First-principles data

wurtzite-derived MoZn<sub>3</sub>N<sub>4</sub> was studied in SevenNet-l3i5 (machine-learned potential), where its formation energy equals -0.23 eV/atom.